DFT results

- Al₇Ge₂Si₇ (space group P3m1, trigonal): PBEsol V/N 22.0 Å³/atom